Computed values

* ordered In0.25Al0.75As (P-43m), point defect Bi_As, an ordered alloy, with the pure elements as reservoirs: HSE (remark: not checked against measurements) defect formation energy with EF halfway between the VBM and CBM 1.42 eV, stable charge state q at midgap EF 0.00 e, defect formation energy of the 0 charge state for EF at the valence band edge 1.42 eV
* clean Si(100)-p(2×2) buckled-dimer surface after addition of 1.7 HF per nm², recoil ejection of SiF from the surface, kick along the outward normal to the group SiF as a whole, which has 3 Si-Si bonds to the surface and whose Si lies 1.50 Å below the highest atom, 1.18 nm² cell at 0 K, one trajectory after a recoil of 8.453 eV: r2SCAN molecular dynamics force on the SiF group directed back towards the surface at 8.8 fs 3.39 eV/Å, force on the SiF group directed back towards the surface at 19.3 fs 4.40 eV/Å, force on the SiF group directed back towards the surface at 31.3 fs 2.43 eV/Å, force on the SiF group directed back towards the surface at 44.8 fs 1.27 eV/Å, force on the SiF group directed back towards the surface at 61.3 fs 1.22 eV/Å, force on the SiF group directed back towards the surface at 79.3 fs 1.09 eV/Å
* anatase (titanium(IV) oxide), point defect Co_Ti, charge +1, spin 1, about Cs symmetry, nucleus: Ti with 6 O at 1.94 to 2.00 Å, 3.01 Å from the atom with the most spin: HSE (remark: hardly checked against measurements for such a metal; a lower, rearranged state exists) principal value of A(⁴⁷Ti) with the smallest magnitude -1.19 MHz, ⁴⁷Ti principal hyperfine coupling constant (intermediate in magnitude) -1.30 MHz, ⁴⁷Ti hyperfine matrix eigenvalue with the largest absolute value -1.80 MHz, core correction A1c to the isotropic ⁴⁷Ti HFCC 0.01 MHz
* Ga on In's site beside a vacancy of Se in free-standing monolayer InSe: r2SCAN+rVV10 (remark: a lower bound, as the guest's own compounds aren't counted; not checked against measurements) defect formation energy in the neutral charge state, In-rich limit, elemental solid Ga reference 1.49 eV, defect formation energy in the neutral charge state, Se-rich limit, elemental solid Ga reference 1.49 eV
* Al(N(CH3)2)3 adsorbed on Al-terminated RuAl(100) precovered with 1.9 Me-amd per nm², 1.61 nm² cell, Me-amd: N,N'-dimethylacetamidinate: optB88-vdW//rev-vdW-DF2 (remark: the same calculation in rev-vdW-DF2 missed its lab check on clean surfaces) Ead (negative = bound) -2.85 eV, ΔΔE_ads vs. clean surface (positive = weaker binding) 0.20 eV
* cubic ZnS (F-43m) with In on 1.56% of the Zn sites (4.0×10²⁰ cm⁻³), periodic array of neutral dopants, at the undoped r2SCAN lattice, no spin-orbit coupling: r²SCAN (remark: not checked against measurements; its carriers are neither clearly free nor bound) mean energy of the minority-spin In s level in the conduction band (above the valence band edge) 3.06 eV, bottom of the minority-spin In s level in the conduction band (above the valence band edge) 2.95 eV, top of the minority-spin In s level in the conduction band (above the valence band edge) 3.13 eV, filling of the minority-spin In s level in the conduction band 0.0 %, share on In of the minority-spin In s level in the conduction band 40 %
* N2H4 on amorphous HfO2 (6.7 F per nm²), coverage 0.84 per nm², intact: r2SCAN+rVV10 (remark: not checked against measurements; one small patch, and a learned potential made the glass; the surface is metastable, as it has a lower form; a bond of the surface opens) energy of adsorption, negative when adsorption is favorable -1.88 eV
* MgO (magnesium monoxide), (Na_Mg–N_O) defect complex, charge +1, spin 1/2, about Cs symmetry, nucleus: Na with 5 O at 2.20 to 2.23 Å and 1 N at 2.70 Å, part of the defect, 2.7 Å from the atom with the most spin: HSE (remark: this charge is never the stable one; the isotropic part lacks core polarization) ²³Na Fermi contact term -0.96 MHz, anisotropic ²³Na hyperfine constant b (A∥ = a + 2b) 0.62 MHz
* gaseous SiCl3(OCH2CF3), name: trichloro(2,2,2-trifluoroethoxy)silane: binary-encounter-Bethe (BEB) theory on G0W0 levels//ωB97X-D3(BJ) (remark: not checked against measurements) electron-impact ionization rate constant (Maxwellian EEDF, Te = 2 eV) 1.7e-16 m³/s, electron-impact ionization rate constant (Maxwellian EEDF, Te = 3 eV) 2e-15 m³/s, electron-impact ionization rate constant (Maxwellian EEDF, Te = 5 eV) 1.8e-14 m³/s, electron-impact ionization rate constant (Maxwellian EEDF, Te = 10 eV) 1.1e-13 m³/s
* rhombohedral barium metatitanate, point defect Ru_Ba: r²SCAN (remark: this charge state isn't settled) Bader charge of the Ru atom in charge state +6 2.13 e
* gaseous CoCl(tmeda), name: chloro(tetramethylethylenediamine)cobalt: G0W0@ωB97X-D3(BJ)//ωB97X-D3(BJ) (remark: not checked against measurements) binding energy of occupied level 19, counted from the highest, with levels of like energy grouped 13.0 eV, binding energy of occupied level 20, counted from the highest, with levels of like energy grouped 13.6 eV, binding energy of occupied level 21, counted from the highest, with levels of like energy grouped 13.6 eV, binding energy of occupied level 22, counted from the highest, with levels of like energy grouped 14.1 eV, binding energy of occupied level 23, counted from the highest, with levels of like energy grouped 14.6 eV, binding energy of occupied level 24, counted from the highest, with levels of like energy grouped 14.9 eV
* polar orthorhombic (Pca21) ZrO2 with Mg on 6.25% of the cation sites and Nb on 12.5% of the cation sites, stress-free, one quasi-random Zr26Nb4Mg2O64 cell, uniform polarization reversal with the polar and spacer layers swapping roles: r²SCAN (remark: not checked against measurements) energy of the switched state referenced to the as-built state, dopants staying on the same sites 0.4 meV per formula unit, Ps = ΔP/2 along the c axis 49.8 μC/cm²
* amorphous In-Zn oxide (In:Zn = 2:1), In atom (bonded to 6 O; to 5 O without the defect; 3.46 Å from the defect) at interstitial H (charge -1; as H on metal; nearest metals Zn at 1.6 Å, Zn at 2.4 Å, In at 2.7 Å, In at 3.3 Å and In at 3.4 Å): LAK on r2SCAN geometries (remark: such values missed their lab check, which had only other elements; a learned potential made the glass; usually not the lowest form at this charge) ¹¹⁵In quadrupole coupling C_Q (eQV_zz/h) -201 MHz
* HBr on unterminated Ge(111)-(2×2) adatom/rest-atom surface, coverage 0.60 per nm², intact: HSE06-D3//r2SCAN+rVV10 (remark: the same calculation in r2SCAN+rVV10 missed its lab check; at best metastable, as a reacted form is lower in r2SCAN+rVV10) energy of adsorption, negative when adsorption is favorable -0.42 eV
* a Ga dangling bond (backed by three As) near the interface of Al2O3 on In0.5Ga0.5As(110), 1.2 Å into the In0.5Ga0.5As from interface 1, the upper (110) face of In0.5Ga0.5As against Al2O3, total charge 0, reaction: Ga-H + H2O → Ga-OH + H2: RPBE + transition-state theory with a kT/h prefactor (remark: one path at one site in one model; the products have a lower arrangement; not checked against measurements) base-10 logarithm of the reverse rate constant (s⁻¹) including zero-point energy at 125 °C 2.8, base-10 logarithm of the reverse rate constant (s⁻¹) including zero-point energy at 400 °C 7.2
* In at the Ru(0001)/β-Si3N4(0001) coincidence interface, one solute atom per 1.58 nm², matched at 25:3 surface cells, rotated by 30°, Si3N4 strained by 2.6% and 2.6%: r²SCAN (remark: this method missed its lab check; an idealized interface, with no sites tried inside the Si3N4; may not be fully relaxed; the fracture surfaces are metastable; includes a transfer of charge that parted faces wouldn't have) Rice-Wang strengthening energy per solute atom (positive = strengthening, negative = embrittling), solute remaining on the Si3N4 surface 0.11 eV, solute effect on work of separation, ΔW_sep per unit area, solute on the Si3N4 cleavage surface 0.01 J/m2
* TiN(111) surface with every next-layer N site occupied by NH, reaction N-H* + Ta(NMe2)5 → N-Ta(NMe2)4* + HNMe2 (first ligand exchange), 0.93 nm² cell: RPBE//r2SCAN+rVV10 (remark: not checked against measurements) adsorption energy before reaction (negative if bound) 0.57 eV, overall reaction energy, from separated reactants to separated products 2.28 eV, energy of reaction from isolated reactants to isolated products, at the best site identified 1.66 eV, reaction energy ΔE, separated reactants → adsorbed products (before desorption) 4.45 eV
* bond cleavage in adsorbed CH3CCH yielding CH2CCH* + H* on the Mo/Si termination of tetragonal MoSi2(110): harmonic transition-state theory on r2SCAN+rVV10//rev-vdW-DF2 (remark: the same calculation in rev-vdW-DF2 missed its lab check on barriers) log₁₀ of the forward rate constant kf (s⁻¹) at 200 °C 3.7, log₁₀ of the forward rate constant kf (s⁻¹) at 300 °C 5.3, log₁₀ of the forward rate constant kf (s⁻¹) at 400 °C 6.4, log10 of the reverse rate constant in s⁻¹ at 300 °C, per site at unit coverages 9.4, log10 γ at 300 °C, γ = reaction probability per gas-surface collision 0.0
* 4H-carborundum, (V_Si–S_C) defect complex, 4H polytype, charge -1, spin 1/2, on the hexagonal site of C and the quasi-cubic site of Si, about C1 symmetry, nucleus: Si with 4 C at 1.84 to 1.89 Å, 1.84 Å from the atom with the most spin: DD-PBE0 on HSE06 geometries (remark: the isotropic part lacks core polarization) ²⁹Si isotropic hyperfine coupling constant 30.4 MHz, ²⁹Si dipolar hyperfine coupling T (A∥ = a_iso + 2T) 0.74 MHz
* the aqueous half-reaction [GeCl(OH)3] + 2 H⁺ + 2 e⁻ ⇌ [GeCl(OH)(H2O)2]: DLPNO-CCSD(T)/CBS//B3LYP-D4 plus ωB97M-V/SMD solvation with no outer waters (remark: the same calculation in ωB97M-V/SMD missed its lab check; the method's mean absolute error on like measurements is 0.29 V) standard reduction potential E° versus the standard hydrogen electrode -0.23 V
* non-crystalline In–Ga–Zn oxide with [In]:[Ga]:[Zn] = 10:1:1, In atom (bonded to 5 O; 3.88 Å from the defect) at interstitial H (charge -1; as H on metal; nearest metals Zn at 1.8 Å, In at 1.9 Å, In at 2.9 Å, In at 3.3 Å and In at 3.4 Å): r²SCAN (remark: such values missed their lab check, which had only other elements; a learned potential made the glass; the structure isn't a minimum in HSE06; usually not the lowest form at this charge) ¹¹⁵In quadrupole coupling C_Q (eQV_zz/h) 185 MHz, electric field gradient asymmetry parameter 0.36
* the gas-phase protolysis RuOF4 + (CH3)3CNH2 → RuO((CH3)3CNH)F3 + HF: ωB97X-D3(BJ) singlet TS entropy relative to isolated reactants (T = 298 K, p = 1 bar) -182.1 J/(mol K), ZPE contribution to ΔH‡ relative to the separated reactants on the singlet surface -4.4 kJ mol⁻¹
* the reaction COOH* → CO2* + H* on Si/Ti-terminated Ti5Si3(0001): rev-vdW-DF2 (remark: not checked against measurements; the program warned about an electronic state) ΔEr (each adsorbed species calculated separately) -1.61 eV
* amorphous Ga-Zn-O with Ga:Zn = 1:2, O atom (bonded to 1 Ga and 3 Zn; 3.58 Å from the defect) at an O vacancy (charge +2; the missing O was bonded to 4 Zn; nearest metals Zn at 2.2 Å, Zn at 2.6 Å, Zn at 2.8 Å, Ga at 3.1 Å and Zn at 3.3 Å): LAK on r2SCAN geometries (remark: such values missed their lab check; a learned potential made the glass; includes a lasting rearrangement of the glass) nuclear quadrupole coupling constant C_Q of ¹⁷O 2.06 MHz